{"formula": "F at the Σ3 (111)[1-10] STGB of Mo (bcc)", "case": "1.45 solute atoms/nm²", "xc": "DFT (PBEsol)", "remark": "the same calculation in r2SCAN missed its lab check", "minimum segregation energy over all sites, relative to the most stable bulk Mo site (negative if bound) [eV]": -2.26}